Simulation summary

PBE gives rhombohedral Li6 O6 Te1 (R3̄) a formation enthalpy of -1.8 eV atom⁻¹.
r²SCAN+rVV10 predicts that monoclinic Cl1 I2 Nb1 (C2/m) has a formation enthalpy of -0.9 eV atom⁻¹.